formula, space group, system, functional, calculated largest energy gap near the Fermi level [eV], calculated energy gap between occupied and unoccupied states [eV]
LiAlO2, P41212, "neutral Al vacancy, 32-atom cell", GGA-PBEsol, 4.183, 0.316